Calculated properties

r²SCAN+U gives Cu2Ge3O8 (space group C2/m) a largest local moment of 0.73 Bohr magnetons, a J_s of 0.00 T and a ferromagnetic stabilization energy relative to the lowest competing magnetic order of -3 meV per magnetic atom.